Relaxed structures from a DFT study of these cases:
- an O vacancy with added 2 H near the interface of amorphous SiO2 on amorphous InGaZnO4
- an O vacancy near the interface of amorphous SiO2 on amorphous InGaZnO4

They can include metastable forms and reference structures, such as a clean host or a free molecule. Learned potentials proposed many of the starting structures, and made any amorphous part.

A periodic cell (Ga20H2In20O149Si35Zn20, charge +2), relaxed in r2SCAN:
246
Lattice="11 0 0 0 11 0 0 0 26.3236" pbc="T T T"
O 6.872 4.597 0
O 4.707 10.34 0.047
Si 9.255 10.139 0.132
O 7.575 10.016 0.163
O 6.69 1.954 0.379
Zn 8.803 2.259 0.499
O 4.612 3.837 0.54
Zn 0.464 5.82 0.503
O 1.509 7.552 0.497
Ga 6.231 0.224 0.677
O 9.631 0.588 0.676
O 2.144 2.552 0.707
O 2.085 10.484 0.829
In 5.375 5.862 0.892
O 9.565 6.092 0.924
O 6.591 7.542 1.156
O 9.947 9.071 1.172
Ga 0.849 8.802 1.826
Zn 3.016 3.933 1.927
In 8.589 7.551 1.871
O 9.109 3.376 2.036
O 1.112 4.82 2.142
In 1.931 1.085 2.21
H 9.201 0.613 2.345
O 5.992 10.844 2.448
Zn 4.606 9.44 2.614
O 4.318 5.48 2.68
Ga 10.71 3.716 2.82
O 2.787 8.484 2.757
O 5.992 2.922 3.063
O 0.005 7.604 3.117
O 0.748 10.318 3.125
O 8.816 0.708 3.26
O 0.456 2.108 3.306
Zn 7.914 2.643 3.308
O 3.161 2.582 3.413
O 3.518 10.979 3.464
Zn 7.492 10.29 3.611
Zn 3.722 7.049 3.745
O 8.14 8.498 3.653
Ga 5.566 4.559 3.763
Zn 0.887 6.011 3.78
In 5.076 1.318 3.988
O 7.029 5.652 3.968
Ga 2.271 9.765 4.043
O 5.152 8.343 4.275
O 10.357 4.687 4.412
In 10.635 0.62 4.556
Zn 6.849 7.424 4.844
In 9.923 8.178 4.823
O 2.43 6.275 4.96
O 6.504 0.061 5.14
Ga 2.544 2.294 5.15
O 7.631 2.925 5.211
O 4.808 4.614 5.447
O 1.55 0.809 5.543
In 8.261 4.886 5.559
O 2.099 9.161 5.689
O 9.898 10.019 5.728
Zn 5.281 9.59 5.8
H 9.742 1.622 5.874
O 4.25 1.938 5.921
O 8.571 6.943 5.94
O 1.876 3.723 6.145
O 0.159 7.027 6.15
Zn 0.094 4.28 6.182
Ga 3.195 5.072 6.258
In 7.929 1.193 6.366
Ga 1.822 7.619 6.572
Ga 5.46 3.458 6.823
O 6.252 8.143 6.908
O 4.141 10.206 7.195
O 6.886 4.568 7.34
O 9.639 4.792 7.3
In 1.981 10.645 7.273
O 3.121 6.574 7.418
Ga 9.917 6.715 7.516
O 6.165 1.821 7.55
Zn 9.9 10.056 7.689
Ga 4.583 0.87 7.763
O 3.935 4.048 7.833
Zn 4.868 7.314 7.861
O 7.855 10.664 7.92
Ga 7.471 8.818 8.12
O 8.738 2.122 8.293
O 9.235 8.271 8.289
O 1.609 8.733 8.255
O 2.867 1.305 8.442
O 0.269 0.126 8.479
Ga 8.018 3.836 8.592
Ga 2.581 3.125 8.662
O 0.362 6.29 8.77
O 0.751 3.327 8.938
Zn 10.47 1.78 9.137
Ga 7.105 1.072 9.233
In 2.215 7.084 9.521
O 5.236 0.477 9.577
Ga 10.79 4.791 9.606
O 4.317 7.691 9.619
O 8.924 4.911 9.835
O 6.88 2.952 9.878
O 6.908 8.781 9.868
Zn 0.924 9.651 9.988
In 4.957 9.536 10.265
O 3.39 3.094 10.423
Zn 5.251 3.76 10.569
O 6.109 5.593 10.76
O 3.167 5.733 10.765
O 7.731 0.426 10.86
O 2.936 10.091 10.884
O 10.354 10.273 10.897
In 3.102 1.111 10.96
In 8.472 9.404 11.132
O 9.818 2.317 11.176
Ga 7.904 5.686 11.243
O 1.322 8.081 11.208
O 0.404 4.953 11.349
Ga 4.687 6.579 11.399
Zn 2.252 4.261 11.579
O 8.847 7.197 11.735
In 7.779 2.323 11.79
Ga 10.626 0.792 11.941
O 1.28 1.589 11.924
O 4.809 8.378 12.138
O 5.693 2.51 12.252
Zn 10.252 3.856 12.507
In 0.223 6.843 12.462
O 7.886 4.354 12.561
In 2.681 8.917 12.826
O 3.57 1.168 13.05
O 4.591 5.575 13.146
O 7.614 9.382 13.062
O 5.891 0.095 13.501
Si 5.095 1.516 13.478
O 2.396 4.156 13.514
O 2.238 6.839 13.452
O 9.888 10.988 13.463
Ga 5.773 9.1 13.638
O 10.213 5.488 13.681
Zn 8.517 7.738 13.681
O 10.402 8.341 13.713
O 1.338 10.162 13.805
O 10.761 2.634 13.949
In 6.137 4.154 13.92
Zn 7.844 0.088 14.019
O 8.177 2.008 14.009
In 1.861 2.08 13.981
Si 3.137 5.564 13.964
Si 10.816 9.831 14.197
O 6.57 7.602 14.481
O 4.073 9.19 14.544
O 5.222 2.485 14.732
Si 9.459 2.494 14.922
Si 9.774 5.405 15.23
O 9.109 3.962 15.519
O 3.422 5.646 15.545
O 8.652 6.59 15.471
O 6.424 5.165 15.613
Si 6.993 6.63 15.717
O 10.336 9.943 15.755
O 2.077 2 15.952
O 9.801 1.503 16.143
O 0.067 5.657 16.132
Si 4.055 9.686 16.113
O 5.387 10.607 16.216
O 7.883 10.822 16.372
O 2.739 10.504 16.524
Si 9.505 10.996 16.652
Si 2.438 0.997 17.137
O 4.377 3.723 17.059
Si 3.575 5.102 17.068
O 6.66 7.308 17.132
O 4.277 8.469 17.132
Si 6.496 0.194 17.22
O 6.288 1.782 17.413
O 2.077 4.93 17.677
Si 0.579 5.533 17.652
Si 5.261 7.474 17.942
O 3.755 1.413 18.007
Si 4.934 2.523 17.959
O 4.427 6.101 18.025
O 1.211 0.924 18.185
O 9.846 10.804 18.201
O 0.577 7.039 18.251
O 10.544 4.606 18.483
O 6.483 10.483 18.668
Si 10.871 0.755 19.046
O 10.041 2.127 19.259
O 5.323 3.108 19.424
O 5.737 8.069 19.378
O 2.596 8.147 19.587
Si 1.142 7.437 19.701
Si 10.306 3.633 19.751
Si 5.87 9.618 19.892
O 4.344 10.002 20.295
O 3.097 4.074 20.412
O 0.232 0.101 20.466
O 0.153 8.466 20.462
O 1.305 6.086 20.562
O 0.629 3.567 20.663
Si 4.674 3.897 20.661
O 9.075 4.184 20.675
Si 3.322 8.879 20.846
O 5.253 5.402 20.868
Si 1.747 4.63 21.073
O 6.727 9.835 21.236
Si 0.594 9.784 21.312
O 4.032 7.716 21.745
O 2.17 9.651 21.677
O 4.912 3.06 22.024
Si 4.998 6.458 22.066
Si 8.793 4.033 22.258
O 6.465 7.017 22.424
O 7.501 3.112 22.519
O 1.9 4.763 22.673
O 10.826 9.86 22.713
Si 6.74 10.431 22.761
O 6.054 0.893 22.86
O 10.146 3.474 22.948
O 8.886 8.112 22.916
Si 6.075 2.492 22.978
O 8.53 5.471 23.042
O 8.32 10.683 23.084
Si 7.831 6.946 23.237
O 4.351 5.625 23.334
Si 9.429 9.569 23.416
O 6.075 9.434 23.827
Si 2.9 5.102 23.877
O 5.742 2.953 24.503
Si 10.551 3.467 24.515
O 2.325 6.373 24.734
O 0.7 2.37 24.808
O 2.935 3.734 24.769
O 7.535 6.97 24.848
O 9.719 9.621 25.006
O 2.953 0.96 25.113
O 10.881 4.945 25.139
O 2.78 9.137 25.061
O 9.091 3.195 25.221
Si 2.215 2.41 25.407
In 8.69 5.297 25.583
In 6.14 8.498 25.609
Si 2.716 7.624 25.686
Si 3.11 10.519 25.88
Si 5.918 3.279 26.069
O 4.271 7.343 26.169

A periodic cell (Ga20H2In20O149Si35Zn20, charge +2), relaxed in r2SCAN:
246
Lattice="11 0 0 0 11 0 0 0 26.3236" pbc="T T T"
O 6.879 4.586 0.018
O 4.654 10.346 0.133
O 7.552 10.024 0.216
Si 9.24 10.157 0.178
O 6.655 1.957 0.428
Zn 8.77 2.282 0.533
Zn 0.448 5.799 0.503
O 4.615 3.863 0.58
O 1.521 7.507 0.574
Ga 6.196 0.223 0.728
O 2.154 2.649 0.688
O 9.581 0.605 0.751
In 5.405 5.869 0.942
O 9.553 6.075 0.899
O 2.015 10.522 0.906
O 6.66 7.506 1.162
O 9.961 9.081 1.19
In 8.652 7.534 1.932
Zn 2.998 4.018 1.96
Ga 0.806 8.692 1.96
O 9.078 3.392 2.085
In 2.011 1.188 2.159
O 1.093 4.828 2.167
H 9.132 0.652 2.421
O 5.917 10.878 2.502
O 4.291 5.517 2.723
Zn 4.5 9.475 2.697
Ga 10.717 3.701 2.797
O 2.592 8.553 2.891
O 10.782 7.476 3.085
O 0.445 2.043 3.201
O 5.978 2.941 3.214
O 8.744 0.763 3.335
O 3.404 0.028 3.409
O 3.146 2.63 3.449
Zn 7.884 2.656 3.369
O 0.432 10.038 3.531
O 8.093 8.582 3.652
Zn 7.381 10.338 3.705
Ga 5.508 4.593 3.836
Zn 3.622 7.09 3.765
Zn 0.75 5.998 3.868
In 5.023 1.299 4.042
O 6.978 5.682 4.032
Ga 2.154 9.926 4.217
O 5.099 8.332 4.271
O 10.404 4.601 4.445
In 10.584 0.787 4.618
In 9.922 8.556 4.735
Zn 6.856 7.488 4.906
O 2.313 6.306 4.975
O 6.346 0.034 5.224
Ga 2.514 2.254 5.173
O 7.811 2.942 5.319
In 8.454 4.968 5.359
O 1.6 0.638 5.477
O 4.699 4.586 5.492
O 8.717 7.022 5.803
O 2.705 9.198 5.779
O 9.46 10.439 5.796
H 10.314 2.142 5.949
O 4.157 1.832 5.971
Zn 4.974 9.337 5.986
O 1.787 3.669 6.092
O 0.183 7.672 6.155
Zn 10.867 3.692 6.304
Ga 3.034 5.06 6.265
In 7.807 1.13 6.391
Ga 1.955 7.702 6.54
Ga 5.383 3.58 6.924
O 6.235 7.981 6.923
O 9.552 4.86 7.234
O 3.101 6.539 7.401
Ga 9.969 6.843 7.352
In 2.038 10.658 7.375
O 6.119 1.978 7.559
O 6.611 4.859 7.605
O 4.31 10.169 7.606
Ga 4.586 0.962 7.793
Zn 9.826 10.135 7.756
O 3.823 4.07 7.861
O 7.713 10.728 8.009
Zn 5.447 6.512 8.12
Ga 7.4 8.842 8.069
O 8.713 2.205 8.181
O 9.181 8.34 8.215
O 1.703 8.79 8.293
O 0.235 0.212 8.386
O 2.842 1.334 8.447
Ga 7.995 3.928 8.539
O 0.366 6.349 8.621
Ga 2.518 3.132 8.725
O 0.685 3.386 8.832
Zn 10.409 1.828 9.115
Ga 7.061 1.118 9.31
In 2.317 7.035 9.409
Ga 10.78 4.891 9.521
O 4.478 7.507 9.485
O 5.201 0.614 9.68
O 8.935 4.925 9.819
O 6.863 8.821 9.826
O 6.929 2.988 9.883
In 4.835 9.506 9.867
Zn 0.968 9.594 10.01
O 3.393 3.089 10.435
Zn 5.274 3.741 10.609
O 6.138 5.598 10.683
O 3.204 5.727 10.743
O 2.939 10.07 10.773
O 10.369 10.254 10.811
O 7.804 0.48 10.879
In 3.208 1.082 10.968
O 9.879 2.321 11.139
O 1.397 8.011 11.145
In 8.45 9.42 11.063
Ga 7.923 5.694 11.23
O 0.445 4.983 11.256
Ga 4.726 6.609 11.343
Zn 2.287 4.285 11.57
O 8.868 7.21 11.681
In 7.842 2.378 11.807
Ga 10.673 0.761 11.872
O 1.335 1.547 11.894
O 4.799 8.396 12.043
O 5.728 2.507 12.242
In 0.263 6.844 12.426
Zn 10.415 3.827 12.453
O 7.854 4.397 12.567
In 2.74 8.886 12.766
O 7.64 9.381 13.001
O 3.621 1.142 13.052
O 4.611 5.566 13.105
O 2.26 6.827 13.437
O 9.935 10.972 13.399
O 5.945 0.1 13.509
Si 5.145 1.514 13.476
O 2.413 4.146 13.495
Ga 5.792 9.101 13.537
O 10.271 5.458 13.631
Zn 8.537 7.742 13.622
O 10.429 8.326 13.677
O 1.379 10.122 13.744
O 10.813 2.623 13.924
In 6.137 4.179 13.924
Si 3.164 5.556 13.938
Zn 7.894 0.079 13.959
In 1.903 2.048 13.959
O 8.23 1.999 13.976
Si 10.854 9.816 14.149
O 6.589 7.599 14.412
O 4.12 9.198 14.496
O 5.254 2.492 14.723
Si 9.505 2.493 14.891
Si 9.804 5.402 15.178
O 8.676 6.587 15.396
O 9.141 3.96 15.476
O 3.461 5.629 15.516
O 6.439 5.188 15.614
Si 7.017 6.652 15.667
O 10.359 9.949 15.703
O 2.093 1.997 15.936
O 9.839 1.502 16.113
O 0.075 5.659 16.113
Si 4.094 9.691 16.067
O 5.416 10.617 16.211
O 7.913 10.83 16.371
O 2.77 10.505 16.471
Si 9.537 10.995 16.621
Si 2.468 0.986 17.112
O 4.388 3.724 17.065
Si 3.604 5.114 17.05
O 6.697 7.355 17.077
O 4.295 8.47 17.089
Si 6.524 0.203 17.214
O 6.313 1.792 17.412
Si 0.587 5.542 17.634
O 2.101 4.976 17.658
Si 5.298 7.493 17.898
O 3.783 1.401 17.985
Si 4.952 2.521 17.957
O 4.477 6.112 17.989
O 1.254 0.902 18.176
O 0.548 7.046 18.242
O 9.892 10.794 18.167
O 10.576 4.596 18.475
O 6.503 10.503 18.672
Si 10.906 0.742 19.027
O 10.083 2.119 19.238
O 5.761 8.084 19.341
O 5.318 3.093 19.435
O 2.572 8.16 19.561
Si 10.326 3.624 19.743
Si 1.122 7.444 19.689
Si 5.87 9.628 19.878
O 4.333 10.001 20.255
O 3.1 4.085 20.422
O 0.241 0.091 20.456
O 1.302 6.091 20.542
O 0.138 8.461 20.475
O 0.633 3.576 20.683
Si 4.675 3.894 20.667
O 9.078 4.155 20.66
Si 3.312 8.882 20.815
O 5.268 5.396 20.865
Si 1.749 4.647 21.078
Si 0.589 9.78 21.319
O 6.689 9.835 21.25
O 4.036 7.718 21.703
O 2.169 9.642 21.672
O 4.904 3.069 22.041
Si 5.008 6.472 22.044
Si 8.787 4.031 22.244
O 6.474 7.045 22.391
O 7.489 3.124 22.53
O 1.904 4.815 22.676
O 10.823 9.873 22.724
Si 6.726 10.434 22.774
O 6.042 0.898 22.875
O 8.893 8.126 22.948
Si 6.067 2.497 22.994
O 10.129 3.468 22.953
O 8.533 5.482 23.008
O 8.31 10.692 23.068
Si 7.83 6.954 23.219
O 4.363 5.658 23.328
Si 9.424 9.593 23.433
Si 2.917 5.127 23.877
O 6.08 9.448 23.867
O 5.74 2.95 24.527
Si 10.546 3.469 24.516
O 2.966 3.734 24.733
O 0.709 2.384 24.799
O 2.356 6.371 24.782
O 7.507 6.949 24.825
O 9.688 9.68 25.029
O 10.881 4.951 25.122
O 2.929 0.96 25.173
O 9.098 3.191 25.246
O 2.734 9.137 25.154
Si 2.222 2.439 25.394
In 8.676 5.302 25.564
In 6.17 8.488 25.642
Si 2.719 7.615 25.759
Si 3.062 10.524 25.959
Si 5.908 3.285 26.092
O 4.28 7.363 26.244

A periodic cell (Ga20H2In20O149Si35Zn20, charge +2), relaxed in r2SCAN:
246
Lattice="11 0 0 0 11 0 0 0 26.3236" pbc="T T T"
O 6.872 4.608 0.024
O 4.689 10.371 0.048
Si 9.251 10.193 0.143
O 7.569 10.048 0.181
O 6.663 1.975 0.426
Zn 8.768 2.309 0.527
Zn 0.459 5.86 0.498
O 1.528 7.566 0.547
O 4.609 3.868 0.569
Ga 6.207 0.234 0.706
O 9.603 0.64 0.713
O 2.145 2.603 0.713
In 5.392 5.886 0.929
O 9.562 6.12 0.939
O 2.056 10.5 0.86
O 6.633 7.544 1.152
O 9.966 9.124 1.165
In 8.632 7.614 1.891
Ga 0.868 8.821 1.901
Zn 2.995 3.981 1.956
O 9.096 3.418 2.076
In 1.957 1.121 2.191
O 1.104 4.88 2.15
H 9.191 0.682 2.382
O 5.953 10.848 2.472
O 4.294 5.509 2.709
Zn 4.562 9.462 2.736
Ga 10.727 3.758 2.792
O 2.671 8.562 2.87
O 10.865 7.643 3.125
O 6.002 2.956 3.187
O 8.807 0.785 3.299
O 0.491 2.147 3.265
O 0.651 10.303 3.258
O 3.481 0.032 3.423
O 3.17 2.616 3.444
Zn 7.906 2.67 3.361
O 8.065 8.583 3.646
Zn 3.612 7.064 3.733
Zn 7.436 10.376 3.686
Ga 5.514 4.595 3.825
Zn 0.758 6.072 3.83
In 5.058 1.317 4.032
O 6.97 5.699 4.011
Ga 2.216 9.931 4.186
O 5.078 8.306 4.343
O 10.404 4.679 4.432
In 10.621 0.789 4.581
In 9.844 8.477 4.788
Zn 6.815 7.483 4.914
O 2.322 6.297 4.959
O 6.479 0.176 5.164
Ga 2.522 2.258 5.157
O 7.817 3.002 5.305
In 8.449 4.999 5.342
O 1.617 0.637 5.476
O 4.706 4.59 5.487
O 2.615 9.162 5.775
O 9.604 10.365 5.755
H 10.296 2.151 5.926
O 8.623 7.034 5.852
O 4.168 1.839 5.971
O 1.796 3.655 6.117
O 0.121 7.527 6.141
Zn 4.784 9.097 6.102
Zn 10.868 3.719 6.247
Ga 3.036 5.066 6.262
In 7.828 1.211 6.396
Ga 1.869 7.665 6.538
Ga 5.386 3.589 6.921
O 6.198 7.938 7
O 9.546 4.859 7.232
O 2.978 6.516 7.419
Ga 9.927 6.815 7.411
In 2.001 10.665 7.374
O 6.12 1.984 7.563
O 6.631 4.847 7.625
O 4.257 10.16 7.596
Ga 4.577 0.956 7.744
Zn 9.825 10.141 7.748
O 3.841 4.088 7.867
O 7.736 10.743 7.975
Ga 7.386 8.868 8.056
O 8.73 2.214 8.176
O 9.163 8.352 8.217
Zn 5.603 6.454 8.326
O 1.635 8.793 8.279
O 0.218 0.225 8.401
O 2.84 1.337 8.435
Ga 8.016 3.924 8.536
Ga 2.52 3.14 8.695
O 0.309 6.378 8.693
O 0.692 3.394 8.857
Zn 10.418 1.842 9.123
Ga 7.043 1.113 9.301
In 2.293 7.038 9.408
O 4.448 7.513 9.483
O 5.194 0.601 9.643
Ga 10.781 4.883 9.551
O 8.932 4.92 9.83
O 6.849 8.834 9.815
O 6.933 2.986 9.878
In 4.819 9.506 9.868
Zn 0.942 9.585 10.007
O 3.392 3.088 10.418
Zn 5.27 3.728 10.583
O 6.121 5.636 10.591
O 3.186 5.728 10.742
O 2.922 10.071 10.762
O 10.354 10.249 10.82
O 7.795 0.482 10.867
In 3.183 1.084 10.938
O 9.868 2.326 11.147
In 8.433 9.421 11.062
Ga 7.902 5.702 11.218
O 1.391 8.016 11.156
O 0.451 4.977 11.279
Ga 4.7 6.61 11.342
Zn 2.292 4.27 11.564
O 8.84 7.216 11.673
In 7.831 2.384 11.803
Ga 10.659 0.758 11.872
O 1.319 1.551 11.886
O 4.79 8.397 12.04
O 5.713 2.495 12.22
In 0.266 6.839 12.435
Zn 10.438 3.812 12.461
O 7.785 4.413 12.549
In 2.731 8.895 12.762
O 3.608 1.126 13.026
O 7.632 9.382 13.005
O 4.608 5.563 13.085
O 2.258 6.826 13.438
O 9.922 10.975 13.402
O 5.935 0.098 13.499
Si 5.129 1.506 13.452
O 2.414 4.139 13.49
Ga 5.784 9.1 13.535
O 10.243 5.454 13.622
Zn 8.528 7.739 13.615
O 10.421 8.325 13.672
O 1.366 10.129 13.742
O 10.813 2.619 13.935
In 6.117 4.174 13.93
Si 3.161 5.552 13.928
Zn 7.881 0.082 13.965
In 1.903 2.034 13.952
O 8.223 2.007 13.968
Si 10.842 9.816 14.146
O 6.576 7.591 14.402
O 4.109 9.197 14.492
O 5.227 2.485 14.703
Si 9.497 2.493 14.891
Si 9.791 5.402 15.175
O 8.666 6.588 15.393
O 9.13 3.96 15.475
O 3.474 5.623 15.503
O 6.433 5.184 15.616
Si 7.007 6.651 15.662
O 10.352 9.946 15.702
O 2.099 1.999 15.927
O 9.827 1.5 16.111
O 0.068 5.657 16.102
Si 4.085 9.69 16.063
O 5.406 10.618 16.198
O 7.903 10.829 16.354
O 2.762 10.505 16.468
Si 9.527 10.992 16.617
Si 3.606 5.11 17.04
Si 2.462 0.988 17.107
O 4.389 3.719 17.057
O 6.688 7.359 17.068
O 4.288 8.471 17.085
Si 6.516 0.202 17.201
O 6.305 1.79 17.403
O 2.1 4.969 17.638
Si 0.587 5.537 17.623
Si 5.292 7.493 17.893
O 3.775 1.401 17.985
Si 4.947 2.519 17.956
O 4.473 6.11 17.981
O 1.239 0.909 18.159
O 0.556 7.04 18.232
O 9.877 10.795 18.163
O 10.577 4.592 18.467
O 6.499 10.497 18.654
Si 10.896 0.746 19.017
O 10.073 2.121 19.234
O 5.76 8.081 19.335
O 5.315 3.096 19.431
O 2.581 8.145 19.556
Si 10.325 3.625 19.739
Si 1.127 7.437 19.68
Si 5.871 9.627 19.867
O 4.335 9.997 20.245
O 0.243 0.093 20.441
O 3.1 4.089 20.421
O 1.295 6.087 20.541
O 0.143 8.463 20.454
O 0.635 3.569 20.675
Si 4.676 3.898 20.667
O 9.083 4.163 20.659
Si 3.317 8.876 20.808
O 5.268 5.399 20.867
Si 1.746 4.643 21.078
O 6.698 9.848 21.23
Si 0.594 9.781 21.299
O 4.036 7.717 21.704
O 2.172 9.643 21.655
O 4.907 3.072 22.038
Si 5.005 6.47 22.05
Si 8.79 4.047 22.244
O 6.466 7.044 22.407
O 7.495 3.135 22.525
O 1.898 4.805 22.677
O 10.83 9.872 22.703
Si 6.738 10.446 22.754
O 6.051 0.908 22.87
O 8.888 8.139 22.937
Si 6.074 2.507 22.992
O 10.134 3.492 22.957
O 8.535 5.499 22.998
O 8.322 10.709 23.042
Si 7.831 6.964 23.222
O 4.352 5.654 23.329
Si 9.429 9.605 23.411
O 6.098 9.448 23.835
Si 2.905 5.129 23.881
O 5.746 2.963 24.524
Si 10.536 3.502 24.524
O 0.689 2.411 24.824
O 2.942 3.751 24.76
O 2.339 6.385 24.769
O 7.522 6.969 24.832
O 9.707 9.705 25.003
O 2.919 0.976 25.14
O 10.866 4.986 25.136
O 2.763 9.15 25.094
O 9.082 3.23 25.244
Si 2.207 2.442 25.413
In 8.678 5.333 25.601
In 6.155 8.515 25.622
Si 2.722 7.639 25.725
Si 3.09 10.536 25.905
Si 5.908 3.299 26.091
O 4.28 7.371 26.21

A periodic cell (Ga20H2In20O149Si35Zn20, charge +2), relaxed in r2SCAN:
246
Lattice="11 0 0 0 11 0 0 0 26.3236" pbc="T T T"
O 6.886 4.618 0.012
Si 9.278 10.18 0.142
O 4.689 10.383 0.076
O 7.586 10.067 0.222
O 6.687 1.99 0.472
Zn 8.827 2.275 0.469
Zn 0.478 5.855 0.471
O 9.682 0.634 0.636
O 4.643 3.874 0.608
O 1.557 7.55 0.583
Ga 6.21 0.245 0.72
O 2.174 2.64 0.69
In 5.425 5.9 0.946
O 9.588 6.13 0.89
O 2.058 10.52 0.906
O 6.696 7.528 1.147
O 10.002 9.132 1.178
Zn 3.019 4.019 1.945
In 8.692 7.596 1.918
O 9.129 3.444 1.985
Ga 0.838 8.764 1.964
O 1.139 4.865 2.122
In 1.987 1.18 2.167
H 9.26 0.689 2.465
O 5.894 10.906 2.491
Ga 10.763 3.721 2.731
O 4.305 5.556 2.727
Zn 4.487 9.515 2.754
O 2.604 8.605 2.922
O 10.799 7.542 3.079
O 0.457 2.07 3.186
Zn 7.905 2.67 3.2
O 8.77 0.836 3.308
O 6.042 3.004 3.349
O 3.401 0.066 3.449
O 3.185 2.655 3.454
O 0.427 10.114 3.55
O 8.113 8.664 3.615
Zn 7.42 10.425 3.653
Zn 0.77 6.045 3.802
Zn 3.601 7.116 3.754
Ga 5.507 4.671 3.87
In 5.029 1.331 4.04
O 6.979 5.763 4.021
O 5.091 8.345 4.314
Ga 2.123 9.994 4.261
O 10.419 4.663 4.354
In 9.963 8.708 4.694
In 10.58 1.098 4.885
Zn 6.877 7.6 4.886
O 2.291 6.343 4.971
O 6.417 0.143 5.177
Ga 2.542 2.294 5.176
O 8.04 3.003 5.258
In 8.548 5.179 5.253
H 9.003 2.797 5.431
O 1.654 0.668 5.52
O 4.693 4.642 5.52
O 8.703 7.189 5.787
O 2.694 9.208 5.801
O 9.47 10.483 5.863
O 4.193 1.908 5.999
O 1.786 3.695 6.088
Zn 4.837 9.169 6.077
Zn 10.845 3.618 6.232
O 0.15 7.778 6.178
Ga 3.009 5.098 6.267
In 7.82 1.028 6.454
Ga 1.913 7.715 6.54
Ga 5.31 3.555 6.937
O 6.215 7.951 6.989
O 9.584 4.944 7.12
Ga 9.968 6.884 7.348
O 3.042 6.56 7.406
In 2.034 10.667 7.413
O 6.137 1.97 7.569
O 6.582 4.803 7.628
O 4.309 10.164 7.633
Ga 4.598 0.954 7.793
Zn 9.871 10.077 7.788
O 3.798 4.107 7.89
O 8.795 2.264 8.044
Ga 7.382 8.824 8.118
O 7.675 10.715 8.109
Zn 5.513 6.442 8.205
O 9.163 8.331 8.282
O 1.7 8.803 8.328
O 0.235 0.217 8.412
O 2.86 1.344 8.455
Ga 7.961 3.871 8.523
O 0.344 6.375 8.643
Ga 2.514 3.139 8.742
O 0.689 3.396 8.85
Zn 10.41 1.846 9.083
Ga 6.992 1.02 9.409
In 2.305 7.018 9.412
Ga 10.767 4.897 9.509
O 4.472 7.464 9.494
O 5.16 0.58 9.715
O 8.914 4.897 9.772
O 6.957 2.902 9.888
O 6.84 8.79 9.876
In 4.811 9.46 9.903
Zn 0.968 9.566 10.042
O 3.399 3.07 10.451
Zn 5.29 3.686 10.617
O 6.124 5.555 10.651
O 3.174 5.71 10.758
O 2.931 10.047 10.801
O 10.357 10.217 10.816
O 7.792 0.429 10.956
In 3.191 1.062 10.973
O 9.872 2.295 11.126
In 8.453 9.365 11.093
Ga 7.915 5.658 11.206
O 1.401 7.986 11.17
O 0.424 4.966 11.253
Ga 4.71 6.565 11.347
Zn 2.27 4.258 11.575
O 8.85 7.171 11.681
In 7.856 2.35 11.836
Ga 10.661 0.733 11.859
O 1.322 1.523 11.897
O 4.791 8.352 12.055
O 5.733 2.473 12.246
Zn 10.421 3.797 12.449
In 0.273 6.811 12.441
O 7.838 4.376 12.556
In 2.737 8.857 12.786
O 7.64 9.338 13.036
O 3.616 1.118 13.055
O 4.607 5.523 13.101
O 9.93 10.951 13.397
O 5.94 0.066 13.508
Si 5.142 1.48 13.478
O 2.401 4.117 13.5
O 2.261 6.797 13.457
Ga 5.792 9.059 13.548
O 10.263 5.429 13.633
Zn 8.534 7.691 13.63
O 10.422 8.302 13.668
O 1.373 10.1 13.754
O 10.809 2.6 13.923
In 6.133 4.148 13.934
Si 3.163 5.52 13.943
Zn 7.887 0.05 13.97
In 1.896 2.014 13.964
O 8.227 1.977 13.995
Si 10.845 9.792 14.147
O 6.571 7.541 14.413
O 4.121 9.171 14.506
O 5.251 2.459 14.726
Si 9.509 2.47 14.901
Si 9.809 5.377 15.185
O 8.676 6.559 15.402
O 9.151 3.935 15.491
O 3.479 5.593 15.518
O 6.453 5.141 15.63
Si 7.015 6.612 15.675
O 10.35 9.919 15.702
O 2.101 1.976 15.939
O 9.854 1.476 16.115
O 0.085 5.646 16.108
Si 4.099 9.671 16.075
O 5.417 10.604 16.21
O 7.914 10.819 16.363
O 2.773 10.483 16.475
Si 9.539 10.971 16.622
Si 2.471 0.964 17.116
O 4.393 3.7 17.082
Si 3.611 5.091 17.058
O 6.701 7.323 17.081
O 4.308 8.454 17.098
Si 6.528 0.188 17.212
O 6.315 1.774 17.423
Si 0.594 5.53 17.632
O 2.106 4.958 17.658
Si 5.306 7.472 17.906
O 3.784 1.377 17.994
Si 4.953 2.497 17.975
O 4.479 6.094 17.994
O 1.253 0.877 18.174
O 0.557 7.034 18.237
O 9.889 10.775 18.169
O 10.577 4.586 18.467
O 6.518 10.477 18.662
Si 10.905 0.728 19.025
O 10.09 2.109 19.228
O 5.774 8.065 19.346
O 5.316 3.066 19.454
O 2.581 8.155 19.548
Si 10.328 3.615 19.736
Si 1.133 7.436 19.682
Si 5.885 9.612 19.875
O 4.348 9.99 20.244
O 3.102 4.066 20.442
O 0.236 0.084 20.457
O 1.318 6.086 20.539
O 0.15 8.455 20.466
O 9.073 4.141 20.644
O 0.634 3.575 20.677
Si 4.679 3.88 20.684
Si 3.321 8.876 20.803
O 5.269 5.385 20.864
Si 1.751 4.641 21.086
O 6.705 9.835 21.242
Si 0.6 9.773 21.312
O 4.034 7.709 21.693
O 2.181 9.644 21.656
Si 5.009 6.467 22.038
O 4.913 3.071 22.065
Si 8.792 4.035 22.232
O 6.47 7.045 22.383
O 7.502 3.123 22.536
O 1.901 4.819 22.686
O 10.843 9.857 22.722
Si 6.751 10.438 22.764
O 6.062 0.898 22.874
O 10.149 3.49 22.929
O 8.892 8.126 22.894
Si 6.084 2.496 23.009
O 8.536 5.49 22.976
O 8.337 10.698 23.048
Si 7.835 6.956 23.196
O 4.364 5.66 23.325
Si 9.432 9.577 23.408
Si 2.92 5.137 23.883
O 6.115 9.446 23.855
Si 10.556 3.51 24.494
O 5.762 2.932 24.55
O 2.978 3.749 24.747
O 0.711 2.421 24.799
O 2.37 6.385 24.793
O 7.531 6.964 24.805
O 9.674 9.621 25.007
O 10.889 4.99 25.104
O 2.76 9.154 25.136
O 2.918 0.971 25.152
O 9.096 3.238 25.206
Si 2.225 2.45 25.395
In 8.692 5.335 25.578
In 6.204 8.511 25.638
Si 2.744 7.638 25.758
Si 3.087 10.542 25.94
Si 5.931 3.303 26.108
O 4.307 7.385 26.236
